| Compound | Space group | System | Functional | Remark | on-site magnetic moment of the Ti point defect, component along the net moment of the supercell [μ_B] |
|---|---|---|---|---|---|
| orthorhombic ZrSi$_2$ | Cmcm | Ti$_\text{Si}$, 4c Si position, closest atom Si at 2.60 Å | RPBE | it's magnetic in only some functionals | 0.00 |
| tetragonal Al$_3$Zr | I4/mmm | Ti$_\text{Al}$, Al 4c site, D0_23 structure | RPBE | it's magnetic in only some functionals | 0.00 |
| Ag | Fm-3m | Ti on Ag's site | RPBE | it's magnetic in only some functionals | 1.32 |
| cubic RhAl | Pm$\bar{3}$m | Ti$_\text{Rh}$ | GGA-PBEsol | it's magnetic in only some functionals | 0.82 |